DFT results

| Crystal | Symmetry | Case | Method | net spin moment [Bohr magnetons per atom] |
|---|---|---|---|---|
| Pu2O2S | P-3m1 | (11-20) surface, 7.6 Å film | PBEsol | 2.0 |